Ti_W–H_ad defect pair in a free-standing trigonal-prismatic (2H) WSe<sub>2</sub> monolayer; DFT-HSE06 (remark: the same atoms are lower as another defect; not checked against measurements); association energy (neutral pair from neutral constituents, positive if bound): 1.50 eV
free-standing 2H-MoS<sub>2</sub> monolayer containing Mo_S next to V_S in the opposite S sublayer; DFT-HSE06 (remark: not checked against measurements); association energy (neutral pair from neutral constituents, positive if bound): -0.12 eV
vacancy of B beside an adatom of H in free-standing monolayer h-BN; rev-vdW-DF2 (remark: not checked against measurements); association energy (neutral pair from neutral constituents, positive if bound): 5.06 eV